S at the Σ17 (410)[001] symmetric tilt grain boundary in fcc Cu, 1.26 solute atoms per nm² by RPBE (remark: the same calculation in r2SCAN missed its lab check) -> solute segregation energy from its most stable site in bulk Cu to the most favourable segregation site (negative for exothermic segregation) -0.86 eV